DFT results

LDA run on AgNCO (space group Cmcm), +1.6% isotropic strain within the (010) plane (remark: doubtful: it relaxed to a cell whose proportions differ from the given one's by over 8%) finished: energy relative to the unstrained cell = 0.586 meV/atom, mean in-plane stress, positive in tension = 0.649 GPa
GGA-PBEsol run on stannite Cu2HgSnS4, +2% strain along the [110] axis, no transverse cell relaxation finished: energy relative to the unstrained cell = 3.014 meV/atom, uniaxial stress, positive in tension = 2.292 GPa